Simulation summary

[r²SCAN] PbTi(BO3)2 (R-3, rhombohedral): formation energy = -2.58 eV per atom
[r2SCAN shifted to the HSE06 gap] Rb2H7P3O9 (P-1, triclinic): refractive index at long wavelengths = 1.50, electronic permittivity = 2.24, refractive index at 589 nm = 1.51, birefringence at long wavelengths = 0.037, birefringence at 589 nm = 0.038, Abbe number = 73
[r²SCAN] ScNiB4 (I4/mmm, tetragonal): mean Bader charge (Sc) = 1.77 e, mean Bader charge (Ni) = -0.13 e, mean Bader charge (B) = -0.41 e
[r²SCAN] Ba3Lu2O5Se (P4/mmm, tetragonal): elastic constant (C11) = 161 GPa, elastic constant (C12) = 81.8 GPa, elastic constant (C13) = 46.3 GPa, elastic constant (C33) = 90.0 GPa, elastic constant (C44) = 26.2 GPa, elastic constant (C66) = 65.2 GPa
[r2SCAN+rVV10] Ag2Cl6F (C2/c, monoclinic): nearest neighbours (Cl–Cl) = 2.02 Å, nearest neighbours (Ag–F) = 2.05 Å, nearest neighbours (Ag–Cl) = 2.33 Å
[r²SCAN] Sr4Au2Zn (R-3m, rhombohedral): interband ε2 (3 eV) = 8.9, interband ε2 (5 eV) = 3.3
[r²SCAN] EuMgH4 (Cmc21, orthorhombic): site moments (Eu) = 6.63 μB
[r²SCAN] SrPbAc2O6 (R3, rhombohedral): formation energy = -2.73 eV per atom
[HSE06] Pb2CdS3 (Imm2, orthorhombic): theoretical band gap = 0.99 eV
[r2SCAN shifted to the HSE06 gap] Ba2Sc2O5 (Ima2, orthorhombic): refractive index at 589 nm (along a) = 2.00, refractive index at 589 nm (along b) = 1.98, refractive index at 589 nm (along c) = 1.97
[r2SCAN+U] BaMoF6 (P-1, triclinic): bulk over shear modulus = 1.69, longitudinal sound speed = 3.94 km/s, transverse sound speed = 2.26 km/s, mean sound speed = 2.52 km/s, Debye temperature = 307 K, minimum lattice thermal conductivity = 0.79 W/(m K)
[r²SCAN] Cu6Ag (I4/mmm, tetragonal): permittivity at 633 nm (ε1) = -11, permittivity at 633 nm (ε2) = 7.5
[r2SCAN+rVV10] AgSn2Sb2 (C2/m, monoclinic): interband ε2 (0.5 eV) = 13, interband ε2 (0.75 eV) = 13, interband ε2 (1 eV) = 13, interband ε2 (1.25 eV) = 21, interband ε2 (1.5 eV) = 31, interband ε2 (2 eV) = 44
[r²SCAN] TaNb2Mo2 (Cmcm, orthorhombic): states at the Fermi level = 0.75 per eV per atom
[r²SCAN] YAuOSe (Cmme): volume = 18.8 Å³ per atom
[r²SCAN] AgPdF4 (I4/mcm, tetragonal): permittivity at 633 nm (ε1) = 4.5, permittivity at 633 nm (ε2) = 3.7
[r²SCAN] Mg2ZrPd3 (P4/mmm): plasma frequency = 4.81 eV, rms Fermi velocity = 5.67 ×10⁵ m/s, resistivity times mean free path = 13.4 ×10⁻¹⁶ Ω m², lowest plasma frequency = 4.60 eV, highest plasma frequency = 4.91 eV, resistivity times mean free path along best axis = 11.8 ×10⁻¹⁶ Ω m²
[HSE06] Eu2TiO5 (Pnma): theoretical least direct gap = 3.42 eV
[r²SCAN] Ba2PdPt2 (C2/c, monoclinic): plasma frequency = 1.90 eV, rms Fermi velocity = 3.52 ×10⁵ m/s, resistivity times mean free path = 53.0 ×10⁻¹⁶ Ω m², lowest plasma frequency = 1.37 eV, highest plasma frequency = 2.26 eV, resistivity times mean free path along best axis = 39.7 ×10⁻¹⁶ Ω m²
[r2SCAN+U] NaYbCu2F8 (I422, tetragonal): electrons per atom (filled shells, Yb 5d) = 0.9, band centre from the valence band top (filled shells, Yb 5d) = -3.83 eV, electrons per atom (filled shells, Yb 4f) = 13, band centre from the valence band top (filled shells, Yb 4f) = -1.02 eV, electrons per atom (filled shells, Cu 3d) = 9.1, band centre from the valence band top (filled shells, Cu 3d) = -2.95 eV
[r²SCAN] Tm3Ru (Pnma, orthorhombic): electrons per atom (filled shells, Tm 5d) = 2.0, band centre from the Fermi level (filled shells, Tm 5d) = -1.80 eV, electrons per atom (filled shells, Ru 4d) = 7.6, band centre from the Fermi level (filled shells, Ru 4d) = -2.21 eV
[r2SCAN+rVV10 shifted to the HSE06 gap] C12H12AgN3O5 (P-1, triclinic): refractive index at long wavelengths = 1.79, electronic permittivity = 3.22, refractive index at 589 nm = 1.85, birefringence at long wavelengths = 0.264, birefringence at 589 nm = 0.314, Abbe number = 18
[r²SCAN] V2Mo (I4/mmm, tetragonal): mean Bader charge (V) = 0.40 e, mean Bader charge (Mo) = -0.80 e
[r2SCAN+U] KCdCrF6 (P-31c, trigonal): electrons per atom (filled shells, F 2p) = 5.7, band centre from the valence band top (filled shells, F 2p) = -3.40 eV